trigonal HgZnTe2 (P3m1), P3m1 site ordering, fraction of unlike pairs = 33% by LAK (remark: doubtful: it includes the strain energy of another functional's geometry) → formation energy -0.29 eV per atom
CsKFe4As4 (Cmmm) by GGA-PBE → formation energy -0.28 eV per atom
monoclinic RuCo4Si10 (C2/m), external pressure of 2 GPa by WC → theoretical band gap 0.00 eV
cubic strontium hafnate, external pressure of 3 GPa by HSE → theoretical band gap 5.31 eV [expt.: SrHfO3 (cubic perovskite, Pm-3m) at ambient pressure: band gap = 6.1 eV]
Zn2SnGeN4 (Pc) by GGA-PBE → lowest optical phonon at the zone centre (negative if imaginary) 103.8 cm⁻¹
cubic IrInP (F-43m) by GGA-PBE → density of states within about 0.2 eV of the Fermi level 0.535 states/eV per atom, mean Fermi velocity 5.570 10⁵ m/s
trigonal MgCdZn2S4 (P3m1), under biaxial strain of +1% in the (0001) plane by GGA-PBEsol → static dielectric constant 8.7
CsPbCl3 (Pm-3m), on the lattice of CsHgCl3 by PBE0 → theoretical smallest direct gap 2.494 eV